DFT results

formula & case & theory & result \\
\hline
first intermediate (INT1) in the aqueous reaction of HCl with Si(NH$_2$)$_2$(OH)-NHSiH$_3$ (silicon nitride cluster model, Si-N scission) & 3 further explicit waters, etchant at 1 mol/L, its parts already together, associative path; at this point: adduct & B3LYP-D4/C-PCM & Si-N distance (bond to the leaving group) 1.732 Å \\
the second transition state in the aqueous cleavage of the Si-N bond of SiF3-NHSi(OH)3 (a cluster model of silicon nitride) by HF with H3O⁺ & 3 further explicit waters, etchant at 1 mol/L, its parts already together, associative path; at this point: H transfer & B3LYP-D4/C-PCM & Si-N distance (bond to the leaving group) 1.794 Å; magnitude of the imaginary frequency 929 cm-1 \\
intermediate for Si-N bond breaking in wet etching of SiCN by aqueous OH⁻ (cluster model Si(CH$_3$)(NH$_2$)$_2$-NHSiH$_3$) & 3 further explicit waters, etchant at 1 mol/L, associative path; at this point: adduct & B3LYP-D4/C-PCM & Si-N distance (bond to the leaving group) 1.771 Å; Si-O distance (new bond) 1.872 Å; angle between the new bond and the bond to the leaving group 90 degrees \\
third intermediate in the aqueous cleavage of the Si-N bond of Si(NHSiH3)(NH2)2-NHSiH3 (a cluster model of silicon nitride) by HF with H3O⁺ & 3 further explicit waters, etchant at 1 mol/L, its parts already together, associative path; at this point: adduct & B3LYP-D4/C-PCM & Si-N distance (bond to the leaving group) 1.800 Å \\
second intermediate species in Si–N bond rupture through attack of OH⁻ on SiH(OH)$_2$-NHSiH$_3$ (a molecular model of silicon nitride) in aqueous medium & 3 further explicit waters, etchant at 1 mol/L, associative path; at this point: adduct & B3LYP-D4/C-PCM & Si-N distance (bond to the leaving group) 2.135 Å \\
second intermediate in the aqueous cleavage of the Si-N bond of Si(OSiH3)2(OH)-NHSiH3 (a cluster model of silicon oxynitride) by OH⁻ & 3 further explicit waters, etchant at 1 mol/L, associative path; at this point: adduct & B3LYP-D4/C-PCM & Si-N distance (bond to the leaving group) 2.067 Å \\
fourth transition state in the aqueous cleavage of the Si-N bond of Si(NHSiH3)3-NH2 (a cluster model of silicon nitride) by water (helped by H3PO4) & 3 further explicit waters, etchant at 1 mol/L, associative path; at this point: 2 H transfers & B3LYP-D4/C-PCM & Si-N distance (bond to the leaving group) 1.978 Å; magnitude of the imaginary frequency 583 cm-1 \\
first intermediate in the aqueous cleavage of the Si-N bond of SiF-NH at a corner of the cage Si4(NH)6, whose other corners bear H (a cluster model of silicon nitride) by water (helped by H3PO4) & 3 further explicit waters, etchant at 1 mol/L, associative path; at this point: adduct & B3LYP-D4/C-PCM & Si-N distance (bond to the leaving group) 1.736 Å; Si-O distance (new bond) 1.728 Å; angle between the new bond and the bond to the leaving group 124 degrees \\
first intermediate (INT1) in the aqueous reaction of HCl with SiF$_3$-NHSiH$_3$ (silicon nitride cluster model, Si-N scission) & 3 further explicit waters, etchant at 1 mol/L, its parts already together, associative path; at this point: adduct & B3LYP-D4/C-PCM & Si-N distance (bond to the leaving group) 1.723 Å; Si-O distance (new bond) 1.935 Å; angle between the new bond and the bond to the leaving group 88 degrees \\
first transition state in the aqueous cleavage of the Si-N bond of Si(NH2)2(OH)-NHSiH3 (a cluster model of silicon nitride) by HF2⁻ with NH4⁺ & 3 further explicit waters, etchant at 1 mol/L, its parts already together, associative path; at this point: Si-F forms & B3LYP-D4/C-PCM & Si-N distance (bond to the leaving group) 1.702 Å; magnitude of the imaginary frequency 126 cm-1; Si-F distance (forming bond) 2.433 Å; angle between the forming bond and the bond to the leaving group 81 degrees \\
the fifth intermediate in the aqueous cleavage of the Si-N bond of Si(CH3)(NH2)2-NHSiH3 (a cluster model of SiCN) by HF & 3 further explicit waters, etchant at 1 mol/L, associative path; at this point: adduct & B3LYP-D4/C-PCM & Si-N distance (bond to the leaving group) 1.987 Å \\
second transition state in the aqueous cleavage of the Si-N bond of Si(NHSiH3)3-NH2 (a cluster model of silicon nitride) by water (helped by ethylenediamine) & 3 further explicit waters, etchant at 1 mol/L, associative path; at this point: H transfer & B3LYP-D4/C-PCM & Si-N distance (bond to the leaving group) 1.923 Å; magnitude of the imaginary frequency 1015 cm-1 \\